TiBr4 adsorbed on methyl-functionalized amorphous SiO₂ (model of SiOCH) with 2.8 Si-CH₃/nm² and 1.4 OH/nm² (lateral cell area: 1.45 nm²) was studied in ωB97M-V//r²SCAN+rVV10 (remark: not checked against measurements; one patch of a glass that a learned potential made; the slab may have a lower form), where its adsorption energy of the intact molecule, negative when bound equals -0.63 eV.